When the 193Ir Mössbauer effect in CaLa3Ir (#2) is calculated with DFT-r2SCAN, the quadrupolar splitting for Ir is -4.45 mm/s, the EFG tensor eigenvalue Vzz for Ir is -28.8 ×10²¹ V/m² and the (Vxx − Vyy)/Vzz at the Ir site is 0.11. We ran r²SCAN with HSE06 band edges on Fe on Mg's site in CuMgVO4 (Cmcm) (in the growth that favours it most) and found that its E_form (EF at midgap) is 0.55 eV. We ran r²SCAN + SOC on FeCoAlGe (#99) and found that its orbital magnetic moment of cobalt with spins along the a axis is 0.020 μB. We ran DFT-r2SCAN on a neutral Sn vacancy (V_Sn) in CaCuSn (#44) (site 4d at 0 0.1 0.71, Sn-rich) (remark: ends as Cu on Sn's site beside a vacancy of Cu) and found that its energy of formation is 1.97 eV. When Zn2FeIrO6 (#14) is calculated with r²SCAN+U, the EFG tensor eigenvalue Vzz for Ir is -14.8 ×10²¹ V/m², the (Vxx − Vyy)/Vzz at the Ir site is 0.95, the magnitude of the Ir quadrupole coupling constant is 292 MHz and the highest zero-field quadrupole resonance frequency of the Ir nuclei is 166 MHz. When the 197Au Mössbauer effect in BaAu2ZnIn (#119) is calculated with DFT-r2SCAN, the quadrupolar splitting for Au is 1.56 mm/s, the EFG tensor eigenvalue Vzz for Au is 13.6 ×10²¹ V/m² and the (Vxx − Vyy)/Vzz at the Au site is 0.72. When C20H12FeN8Pd (#2) is calculated with r²SCAN+rVV10 shifted to the HSE06 gap, the E_onset (direct absorption, α = 10/μm) is 3.38 eV. We ran r²SCAN+rVV10 with HSE06 band edges on F-site O (O_F) in C22H8F8 (#2) (site 2i at 0.24 0.8 0.23, in the growth that favours it most) and found that its E_form (EF at midgap) is 0.60 eV. When a BiTeBr/PbI2 heterobilayer is calculated with r²SCAN+rVV10 with HSE06 band edges, the conduction band discontinuity ΔEc (positive if higher in BiTeBr) is -1.370 eV. When MnPdCu2 (#123) is calculated with r²SCAN + SOC, the magnetic anisotropy constant K is 0.19 MJ/m³, the MAE is 0.064 meV per magnetic atom, the magnetocrystalline anisotropy field μ₀H_A is 0.47 T, the magnetic hardness parameter κ is 0.47 and the upper limit of the energy product is 212 kJ/m³. We ran r²SCAN + SOC on NiRhPtZn (#119) and found that its rhodium orbital moment m_orb for S ∥ c is 0.022 μB, its platinum orbital moment m_orb for S ∥ c is 0.055 μB, its orbital magnetic moment of nickel with spins along the a axis is 0.051 μB, its orbital magnetic moment of rhodium with spins along the a axis is 0.036 μB and its orbital magnetic moment of platinum with spins along the a axis is 0.071 μB. We ran DFT-r2SCAN on NASICON-type rubidium zirconium phosphate (at 300 K) and found that its % of heat-carrying phonon scattering from 4ph processes is 10 and its tunnelling contribution as a percentage of thermal conductivity is 36.